Simulation summary

Calculations on the ligand transfer F* + SiCl2(CH3)2 → Cl* + SiFCl(CH3)2, which hands Cl to the added Ga atom (originally bonded to 6 F) on (011̄2) surface of GaF₃ with one extra GaF₃ unit (in-plane supercell area: 2.01 nm2) with r2SCAN+rVV10 yield a Cl-Ga distance at the transition state (a bond that the reaction forms) of 2.28 Å, a Si-F distance at the transition state (a bond that the reaction forms) of 1.93 Å, a Si-Cl distance at the transition state (a bond that the reaction breaks) of 2.43 Å, a F-Ga distance at the transition state (a bond that the reaction breaks, shorter of two) of 1.86 Å, a F-Ga distance at the transition state (a bond that the reaction breaks, longer of two) of 3.42 Å and a lower bound on the transition state's imaginary frequency of 75 cm-1.